First-principles data

crystal; case; theory; remark; result
amorphous indium zinc oxide with an atomic In:Zn ratio of 5:1; "O atom (bonded to 3 In; 3.44 Å from the defect) at an O vacancy (charge 0; the missing O was bonded to 3 In; nearest metals In at 2.3 Å, In at 2.3 Å, In at 2.4 Å, In at 2.8 Å and In at 3.2 Å)"; r2SCAN meta-GGA; "such values missed their lab check; a learned potential made the glass"; "C_Q (e²qQ/h) of ¹⁷O 4.79 MHz; electric-field-gradient (EFG) asymmetry η 0.48"
amorphous gallium zinc oxide with an atomic Ga:Zn ratio of 2:1; "O atom (bonded to 3 Ga; to 2 Ga and 1 Zn without the defect; 1.49 Å from the defect) at an O vacancy (charge +2; the missing O was bonded to 3 Ga; nearest metals Ga at 1.7 Å, Ga at 1.9 Å, Ga at 2.5 Å, Ga at 3.3 Å and Zn at 3.3 Å)"; HSE06 on r2SCAN geometries; "such values missed their lab check; a learned potential made the glass; includes a lasting rearrangement of the glass"; C_Q (e²qQ/h) of ¹⁷O 6.51 MHz
amorphous In-Ga-Zn oxide (In:Ga:Zn = 1:4:1); "O atom (bonded to 3 In; 3.96 Å from the defect) at an O vacancy (charge 0; the missing O was bonded to 3 Ga; nearest metals Ga at 1.4 Å, Ga at 1.7 Å, Ga at 2.0 Å, Ga at 3.3 Å and Ga at 3.7 Å)"; LAK on r2SCAN geometries; "such values missed their lab check; a learned potential made the glass; includes a lasting rearrangement of the glass"; C_Q (e²qQ/h) of ¹⁷O 4.66 MHz
amorphous indium gallium oxide with an atomic In:Ga ratio of 1:5; "O atom (of a hydroxyl; neighbours Ga at 1.97 Å (which has 5 O), Ga at 2.10 Å (5 O), Ga at 2.23 Å (5 O); H at 0.964 Å; 0.96 Å from the defect) at interstitial H (charge -1; as a hydroxyl; nearest metals Ga at 2.6 Å, Ga at 2.6 Å, Ga at 2.7 Å, Ga at 2.8 Å and Ga at 3.0 Å)"; r2SCAN meta-GGA; "such values missed their lab check; a learned potential made the glass; metals trap two of the electrons, and in HSE06 such forms are almost never as stable as charge +1; includes a lasting rearrangement of the glass"; "C_Q (e²qQ/h) of ¹⁷O -7.05 MHz; electric-field-gradient (EFG) asymmetry η 0.52"
amorphous indium gallium zinc oxide with an atomic ratio of In:Ga:Zn = 3:2:1; "O atom (bonded to 4 In; 3.67 Å from the defect) at interstitial H (charge -1; as a hydroxyl; nearest metals Ga at 2.3 Å, Zn at 2.6 Å, In at 2.7 Å, Ga at 2.7 Å and Ga at 3.0 Å)"; r2SCAN meta-GGA; "such values missed their lab check; a learned potential made the glass; it may ionize in a larger cell; metals trap two of the electrons, and in HSE06 such forms are almost never as stable as charge +1"; "C_Q (e²qQ/h) of ¹⁷O 3.28 MHz; electric-field-gradient (EFG) asymmetry η 0.44"
amorphous gallium zinc oxide with an atomic Ga:Zn ratio of 1:2; "O atom (bonded to 1 Ga and 2 Zn; 3.78 Å from the defect) at interstitial H (charge -1; as a hydroxyl; nearest metals Ga at 2.5 Å, Zn at 2.6 Å, Ga at 2.7 Å, Zn at 2.7 Å and Zn at 2.7 Å)"; r2SCAN meta-GGA; "such values missed their lab check; a learned potential made the glass; metals trap two of the electrons, and in HSE06 such forms are almost never as stable as charge +1"; "C_Q (e²qQ/h) of ¹⁷O 4.82 MHz; electric-field-gradient (EFG) asymmetry η 0.24"
Ga2O3 with an amorphous structure; O atom (bonded to 3 Ga at 1.84 to 2.14 Å), pristine structure from quench run 8; LAK on r2SCAN geometries; "such values missed their lab check; a learned potential made the glass"; C_Q (e²qQ/h) of ¹⁷O 4.47 MHz
amorphous In-Ga-Zn oxide (In:Ga:Zn = 2:1:3); "O atom (bonded to 1 In, 1 Ga and 2 Zn; 3.64 Å from the defect) at an O vacancy holding one H (charge -1; as H on metal; the missing O was bonded to 1 In and 3 Zn; nearest metals Zn at 2.0 Å, Zn at 2.2 Å, In at 2.2 Å, Zn at 2.4 Å and Zn at 3.2 Å)"; HSE06 on r2SCAN geometries; "such values missed their lab check; a learned potential made the glass; it may ionize in a larger cell; metals trap two of the electrons, and in HSE06 such forms are almost never as stable as charge +1"; C_Q (e²qQ/h) of ¹⁷O -2.38 MHz
amorphous indium gallium zinc oxide with an atomic ratio of In:Ga:Zn = 5:1:6; "O atom (bonded to 4 Zn; 2.39 Å from the defect) at an O vacancy with one H 3.3 Å away (charge -1; as H on metal; the missing O was bonded to 2 In and 2 Zn; the metals nearest to the vacant site are In at 1.6 Å, Zn at 1.8 Å, Zn at 2.0 Å, Zn at 2.3 Å and Zn at 3.6 Å)"; r2SCAN meta-GGA; "such values missed their lab check; a learned potential made the glass; it may ionize in a larger cell; metals trap two of the electrons, and in HSE06 such forms are almost never as stable as charge +1"; "C_Q (e²qQ/h) of ¹⁷O 1.49 MHz; electric-field-gradient (EFG) asymmetry η 0.50"
amorphous indium gallium oxide with an atomic In:Ga ratio of 2:1; O atom (bonded to 2 In and 1 Ga at 1.83 to 2.18 Å), pristine structure from quench run 6; LAK on r2SCAN geometries; "such values missed their lab check; a learned potential made the glass"; C_Q (e²qQ/h) of ¹⁷O 4.82 MHz
amorphous indium zinc oxide with an atomic In:Zn ratio of 2:1; "O atom (bonded to 2 In and 1 Zn; 3.25 Å from the defect) at an O vacancy holding one H (charge +1; as H on metal; the missing O was bonded to 1 In and 2 Zn; nearest metals Zn at 1.9 Å, In at 1.9 Å, Zn at 2.4 Å, In at 3.4 Å and In at 3.5 Å)"; HSE06 on r2SCAN geometries; "such values missed their lab check; a learned potential made the glass"; C_Q (e²qQ/h) of ¹⁷O 4.55 MHz
amorphous gallium zinc oxide with an atomic Ga:Zn ratio of 1:1; "O atom (bonded to 1 Ga and 2 Zn; 2.72 Å from the defect) at interstitial H (charge -1; as H on metal; nearest metals Zn at 1.7 Å, Zn at 1.7 Å, Ga at 3.1 Å, Ga at 3.2 Å and Ga at 3.4 Å)"; LAK on r2SCAN geometries; "such values missed their lab check; a learned potential made the glass; usually not the lowest form at this charge"; C_Q (e²qQ/h) of ¹⁷O 4.26 MHz